First-principles data

1. H at the grain boundary of a Σ5 (001) twist bicrystal of fcc Rh, interstitial dopant, areal concentration 2.77×10¹⁸ m⁻²: r2SCAN minimum H-Rh distance 1.78 Å, Bader-analysis charge state of the hydrogen solute (negative = electrons gained) -0.12 e, GB expansion along the plane normal, referenced to the clean GB 0.04 Å